Calculated properties

r²SCAN+rVV10 with HSE06 band edges run on AlCdAgTe3 [No. 8], F replacing Te, 2a site (0.5, 0, 0.26), most favorable growth conditions for the defect finished: formation energy with Fermi level in mid gap = 2.26 eV
r²SCAN with HSE06 band edges run on ScInB2O6 [No. 148], vacancy on the B sublattice finished: zero phonon line (hole capture at charge -3) = 3.19 eV, relaxation energy (hole capture at charge -3) = 0.84 eV, mean phonon energy (hole capture at charge -3) = 63 meV, lower bound on the Huang Rhys factor (hole capture at charge -3) = 13.4, classical barrier to nonradiative capture (hole capture at charge -3) = 1.65 eV, emission peak if radiative (hole capture at charge -3) = 2.36 eV